r2SCAN gives HfNb₂TiO₈ [Pm] a lattice constant a of 6.537 Å, a lattice constant b of 4.014 Å and a lattice constant c of 8.361 Å.
r2SCAN gives SrIrZnO₅ [C2/c] a lattice constant a of 6.664 Å, a lattice constant b of 9.378 Å and a lattice constant c of 7.287 Å.
PBEsol predicts that Al substituting for Pb in CsPbInCl6 [P312] (1 in 6) has a lattice constant a of 7.003 Å, a lattice constant c of 7.419 Å, a mean distance from the doped site to its 6 nearest neighbours of 2.332 Å and a change in volume per atom of -3.191 %.
r2SCAN predicts that Pd₂NiTe₆ [P-31m] has a lattice constant a of 6.938 Å, a lattice constant c of 5.285 Å, a density of 7.816 g/cm³, a mean distance to the nearest neighbour of 2.622 Å and a mean distance from Pd to its 6 nearest neighbours of 2.715 Å.
r2SCAN predicts that a substitutional sodium impurity at the tantalum site (Na_Ta) (site 1 of 3) in HfZr₂Ta₃N₆ [P3m1] (substitution level 1/12) has a lattice constant a of 3.069 Å, a lattice constant c of 16.50 Å, a mean distance from the doped site to its 6 nearest neighbours of 2.291 Å and a change in volume per atom of 0.310 %.
r2SCAN predicts that a substitutional bismuth impurity at the tellurium site (Bi_Te) in Cd₄Se₃Te [Pc] (substitution level 1/4) has a lattice constant a of 8.525 Å, a lattice constant b of 7.696 Å, a lattice constant c of 8.329 Å, a mean distance from the doped site to its 4 nearest neighbours of 2.855 Å and a change in volume per atom of 0.462 %.
r2SCAN predicts that AgCu₆In [P-6m2] has a lattice constant a of 5.362 Å and a lattice constant c of 4.299 Å.
r2SCAN predicts that Y₃PtAl₃Ge₂ [P-62m] has a lattice constant a of 6.972 Å, a lattice constant c of 4.229 Å, a density of 6.419 g/cm³, a mean distance to the nearest neighbour of 2.757 Å and a shortest distance between two atoms of 2.656 Å.
r2SCAN predicts that BaZn2InSn [P4/nmm] has a lattice constant a of 4.700 Å, a lattice constant c of 11.48 Å, a density of 6.566 g/cm³, a mean distance to the nearest neighbour of 2.918 Å and a shortest distance between two atoms of 2.720 Å.
r²SCAN+D3(BJ) predicts that Sb substituting for Pt (site 2 of 2) in ZrTa2Pt2Se10 [P3m1] (1 in 6) has a lattice constant a of 3.641 Å, a lattice constant c of 30.04 Å, a mean distance from the doped site to its 6 nearest neighbours of 2.683 Å and a change in volume per atom of 1.314 %.
r2SCAN predicts that a substitutional gallium impurity at the indium site (Ga_In) (11-fold site) in Pd₂In₃ [P-3m1] (substitution level 1/27) (remark: doubtful: the k-mesh, or the interpolation on it, may be too coarse) has a lattice constant a of 4.560 Å and a lattice constant c of 5.511 Å.
r²SCAN+rVV10 predicts that a substitutional zinc impurity at the molybdenum site (Zn_Mo) in MoO₃-II [P2₁/m] (12.5% Zn-doped) has a lattice constant a of 3.957 Å, a lattice constant b of 3.670 Å, a lattice constant c of 6.973 Å, a mean distance from the doped site to its 4 nearest neighbours of 1.988 Å and a change in volume per atom of -0.737 %.
HSE06+D3 gives HfZrS₂Se₂ [P2₁/m] a lattice constant a of 6.399 Å, a lattice constant b of 3.697 Å, a lattice constant c of 12.46 Å, a density of 5.542 g/cm³, a mean distance to the nearest neighbour of 2.577 Å and a β of the conventional cell of 90.93 °.
r2SCAN predicts that Y₄AsP₂Se [P2/m] has a lattice constant a of 7.014 Å, a lattice constant b of 4.049 Å and a lattice constant c of 7.036 Å.
PBEsol predicts that a substitutional aluminum impurity at the tin site (Al_Sn) (6-fold site) in CuCo₂Sn₂ [Pmma] (25% Al-doped) has a lattice constant a of 5.123 Å, a lattice constant b of 3.981 Å, a lattice constant c of 7.013 Å, a mean distance from the doped site to its 6 nearest neighbours of 2.480 Å and a change in volume per atom of -3.770 %.
r2SCAN predicts that BaSr [P6₃/mmc] has a lattice constant a of 4.397 Å and a lattice constant c of 14.48 Å.